DFT results

Q: What does transition-state theory on r²SCAN+rVV10 give for the reaction Ru(chd)(CO)3 → Ru(chd)(CO)2* + CO (Ru(chd)(CO)3 = tricarbonyl(1,3-cyclohexadiene)ruthenium) on non-crystalline SiO2 with 4.1 surface OH groups per square nanometer (1.45 nm² cell, gas at 10 Pa) (remark: this method missed its lab check on sticking probabilities; a lower path may exist; one patch of a glass that a learned potential made; the slab has a lower form; with estimated vibrations)?
A: The log10 of net reaction events per site per second at 150 °C, disregarding competing reactions is -11.5, the log10 of net reaction events per site per second at 250 °C, disregarding competing reactions is -9.3, the log10 of net reaction events per site per second at 350 °C, disregarding competing reactions is -7.9 and the log10 of net reaction events per site per second at 450 °C, disregarding competing reactions is -6.8.